AlN(0001) with a 3:4 ratio of adsorbed F to top-layer Al, surface Al atom (bonded to 3 N, and to O of the adsorbate; 1.7 Å below the adsorbate-free surface's top heavy atom) beside intact adsorbed EtOH, coverage 1.00 per nm² by PBEsol ΔSCF on r2SCAN+rVV10 geometries (remark: its lab check passed, but had no case like this; the slab has an unscreened polarization field; the slab's own field lowers the top's lines by roughly 0.55 eV against the substrate's; its calibration, in a metal, may not carry over; a bond of the surface opens) → Al 2p3/2 BE (vs. E$_{vac}$ of the adsorbate-free surface, one-point calibration to experiment) 80.15 eV
clean (-111) face of HfO$_2$ in the monoclinic phase, Al atom (bonded to 3 Cl, and to O of the surface) of intact adsorbed AlCl3, coverage 0.76 per nm² by r2SCAN ΔSCF on r2SCAN+rVV10 geometries (remark: its lab check passed, but had no case like this; its calibration, in a metal, may not carry over) → Al 2p3/2 BE (vs. E$_{vac}$ of the adsorbate-free surface, one-point calibration to experiment) 79.94 eV
adsorbate-free Al(111), surface Al atom (bonded to 9 Al, and to N of the adsorbate; level with the adsorbate-free surface's top heavy atom; one of 3 alike) beside the adsorbed product of the step NH2* → NH* + H* (earlier: NH2 is adsorbed alone), coverage 0.91 per nm² by PBEsol ΔSCF on r2SCAN+rVV10 geometries (remark: its lab check passed, but had no case like this; the product may have lower forms) → Al 2p3/2 core-level binding energy relative to E$_F$ (calibrated against one experimental peak) 72.93 eV, binding energy offset of the aluminum 2p3/2 photoemission peak from the substrate's own peak 0.28 eV
chlorinated α-Al$_2$O$_3$(0001) surface holding 5.1 bridging OH and 5.1 terminal Cl per nm², surface Al atom (bonded to 3 O and 2 Cl; 1.9 Å below the adsorbate-free surface's top heavy atom) beside the adsorbed product of the step O-H* + Zr(NMe2)4 → O-Zr(NMe2)3* + HNMe2, coverage 0.73 per nm² by PBEsol ΔSCF on r2SCAN+rVV10 geometries (remark: its lab check passed, but had no case like this; its calibration, in a metal, may not carry over; the product may have lower forms) → Al 2p3/2 BE (vs. E$_{vac}$ of the adsorbate-free surface, one-point calibration to experiment) 81.03 eV